Computed values

[r2SCAN+rVV10] amorphous InGaZnO4, reaction Ga-O + H2 → Ga-H + H-O of one molecule with one Ga-O bond, at one 1.84 Å bond picked for a low product, with the attacked Ga bonded to 4 O, and the leaving O to 2 Ga and 1 Zn at angles of 89° and 96° to the bond, at the transition state (remark: a learned potential made the glass; reducing the cations instead may be far more favourable; leaves out any barrier to the bond's final parting): Bader charge on the attacked Ga atom = 1.86 e, leaving O Bader charge = -1.23 e, Bader charge q of the attacking H from the incoming molecule = -0.34 e, net atomic charge of the transferred H from Bader analysis = 0.38 e